r2SCAN+U+rVV10 gives the cesium titanium chloride CsTi₂Cl₇ (P2/c, No. 13) a C44 of 15.4 GPa, a C55 of 13.8 GPa, a C66 of 12.0 GPa, a C15 of 1.1 GPa, a C25 of -2.6 GPa and a C35 of -3.6 GPa.